Simulation summary

Calculations on the band of the antisymmetric C-H stretch of CH3 bonded to N (2 modes per cell) at the reacting site after the step NMe2* → NMe* + CH3* (earlier: NMe2 is adsorbed alone) on bare (0001)-oriented Ru (1.0 nm² cell) with rev-vdW-DF2 (remark: such values missed their lab check in r2SCAN+rVV10; the product may have lower forms) yield a mean harmonic wavenumber weighted by IR intensity of 2977 cm-1.
Calculations on the band of the bend of OH bonded to two Hf (mixed with the bend of CH bonded to two C and Ru; the 2nd highest in wavenumber of 4 such; one mode per cell) at the reacting site after the step O-H* + RuCp2 → O-Ru(C5H5)* + CpH on hydroxylated monoclinic HfO<sub>2</sub>(-111) slab carrying 2.3 bridging and 2.3 terminal OH groups per square nanometer (1.3 nm² cell) with rev-vdW-DF2 (remark: such values missed their lab check in r2SCAN+rVV10; the product may have lower forms) yield a harmonic normal-mode frequency of 923 cm-1.
With DFT (PBEsol), we obtain for the band of the bend of OH bonded to Hf and Si (the lower in wavenumber of 2 such; one mode per cell) at the reacting site before the step Hf-O-H* + InMe3 → Hf-O-InMe2* + CH4 (earlier: HfCl4 binds at O-H and loses Cl as HCl, then H2O replaces the grafted group's Cl with OH, releasing HCl (three times)) on α-cristobalite SiO<sub>2</sub>(101) with a single-silanol density of 4.9 nm⁻² (1.6 nm² cell) (remark: such values missed their lab check in r2SCAN+rVV10; less sure, as it couples to atoms that were held) a harmonic normal-mode frequency of 546 cm-1.
Calculations on V<sub>As</sub>-N<sub>As</sub> in ZB gallium arsenide (charge +1, C1 symmetry, local vibrational mode: the 3rd highest of 3) with PBEsol at r2SCAN's lattice (remark: the cell may be too small) yield a harmonic vibrational frequency (64-site supercell, single k-point) of 390 cm-1.